Crystal, Symmetry, Case, Functional, Surface energy per unit area [J/m^2]
Pa3Sc, Pm-3m, (100) surface, DFT (PBE), 1.6
Sr2Mo2Ni12Ga3, R3m, "(10-11) surface, no spin", r2SCAN meta-GGA, 1.3
La3Lu5Ni8(110), #221, no spin, r2SCAN meta-GGA, 1.0
ScHf10N12(2-1-11), #162, another cut, r2SCAN meta-GGA, 2.2